Simulation summary

Cr3Ir [Pm-3n], at 10 GPa | DFT-r2SCAN | near-Fermi-level density of states (DOS, window half-width ≈ 0.2 eV) 1.368 states/eV per atom
PdPtSe2O6 [P-1], -3% axial strain along [001] at fixed cross-section | rev-vdW-DF2 | calculated smallest direct gap 1.072 eV
La2PbSnO6 [R3] | DFT-r2SCAN | me* 1.47 m_e
LiTiRhSn [F-43m] | DFT-r2SCAN | calculated band gap 1.19 eV